{"formula": "S at the (21-31) twin boundary in hcp Ru", "case": "one solute atom per 0.93 nm²", "xc": "r2SCAN", "remark": "this method missed its lab check", "segregation energy at the most stable site, relative to a substitutional site in bulk Ru (negative = favorable segregation) [eV]": -2.42}
{"formula": "rock-salt PbSe", "sg": "Fm-3m", "case": "Sb on Pb's site", "xc": "DD-RSH-CAM", "closest antimony–selenium distance, charge state +1 [Å]": 2.68, "Sb dopant offset from the lattice site at q = +1 [Å]": 0.21}
{"formula": "4H-SiC", "case": "Sc_Si–v_Si center, on the quasi-cubic site of Si and the quasi-cubic site of Si, net spin 1 μB at charge 0 and 2 μB at charge -1", "xc": "HSE06", "remark": "the same atoms are lower as another defect; the spin is unsure; may be a broken-symmetry spin state; from an extrapolated curve; such barriers missed their lab check, and real ones can be far lower", "classical thermal barrier for hole capture from the 1D configuration-coordinate model, starting charge state -1 [eV]": 0.35}
{"formula": "WOF(ads) → WF(ads) + O(ads) on WSi2(112) (tetragonal, Si termination, F precoverage 9.6 nm⁻²)", "case": "1.24 nm² cell", "xc": "optB88-vdW//rev-vdW-DF2", "remark": "this method puts whole depositions too far uphill; the surface itself rearranges; the layer rearranges into a higher form than its reference, and a lower one may exist; may include a further rebuilding of the surface", "reaction energy relative to isolated adsorbed species, without coadsorbate interactions [eV]": 0.23}
{"formula": "GaSb (F-43m) with Zn on 1.56% of the Ga sites (2.7×10²⁰ cm⁻³)", "case": "periodic array of neutral dopants, at the undoped r2SCAN+rVV10 lattice, no spin-orbit coupling", "xc": "r2SCAN", "remark": "the same calculation in HSE06 missed its lab check", "rigid-band blue shift of the absorption edge of the undoped host at the same hole density [eV]": 0.307, "plasma effective mass of holes (undoped host, rigid bands, same carrier density) [m_0]": 0.304, "unscreened plasma frequency ħω_p (rigid-band model of the undoped host, same hole density) [eV]": 1.12}
{"formula": "amorphous phase of In-Ga-Zn-O with 2:1:3 cation stoichiometry", "case": "O atom (bonded to 1 In and 3 Zn; 3.56 Å from the defect) at an O vacancy (charge 0; the missing O was bonded to 1 In, 1 Ga and 2 Zn; nearest metals Zn at 1.6 Å, Zn at 1.6 Å, In at 2.0 Å, Ga at 2.3 Å and Zn at 3.3 Å)", "xc": "r2SCAN", "remark": "such values missed their lab check; a learned potential made the glass", "C_Q (e²qQ/h) of ¹⁷O [MHz]": -3.23, "asymmetry parameter η of the electric field gradient tensor": 0.22}
{"formula": "amorphous In2O3", "case": "In atom (bonded to 5 O at 2.00 to 2.26 Å), defect-free, quenched sample 6", "xc": "LAK on r2SCAN geometries", "remark": "such values missed their lab check, which had only other elements; a learned potential made the glass", "quadrupole coupling constant C_Q of ¹¹⁵In [MHz]": 226}
{"formula": "MgO", "sg": "Fm-3m", "case": "Na on Mg's site next to a vacancy of O, charge 0, spin 1/2, about C4v symmetry, nucleus: Na with 5 O at 2.21 to 2.22 Å, part of the defect, 4.27 Å from the atom with the most spin", "xc": "r2SCAN on HSE06 geometries", "remark": "the isotropic part lacks core polarization", "²³Na isotropic hyperfine coupling constant [MHz]": 37.0, "axial component (A∥ − A_iso)/2 of the sodium-23 hyperfine tensor [MHz]": 7.06}
{"formula": "the reaction Ir(MeCp)(chd)* → Ir(chd)* + (MeCp)* on Ir(111) precovered with 5.6 CO per nm²", "case": "1.61 nm² cell, chd: 1,3-cyclohexadiene", "xc": "RPBE//rev-vdW-DF2", "remark": "includes a transfer of charge that depends on the cell, and is probably overstated; DFT didn't follow the whole path; the reactant is unbound in this method, so this means little", "energy barrier for the surface reaction from the adsorbed initial state [eV]": 1.66}
{"formula": "Mn at the Σ7 (321)[-111] symmetric tilt grain boundary in bcc Mo", "case": "substituting for Mo 2.9 Å from the boundary plane, one solute atom per 0.93 nm²", "xc": "r2SCAN", "remark": "this method missed its lab check", "E_seg relative to a substitutional site in bulk Mo (negative if bound) [eV]": -0.03}
{"formula": "Al7 B1 N8", "sg": "Cm, No. 8", "case": "Fe_Al center, an ordered alloy, on the 4b site with 4 N neighbours at a mean 1.90 Å", "xc": "r2SCAN with HSE06 band edges", "remark": "the carriers may be the host's own; a charge may not be stable; a further charge may be stable; this method missed its lab check", "lowest stable net charge [e]": -2}
{"formula": "cassiterite (SnO2)", "case": "Ca_Sn center, charge -2", "xc": "HSE06 (partly with r2SCAN force constants) + T-matrix", "remark": "not checked against measurements; the defect's scattering is probably a little low; a charged defect's resonance can depend on the cell's size", "first (lowest) phonon-scattering resonance frequency, from phase shifts, whether sharp or broad [THz]": 6.5}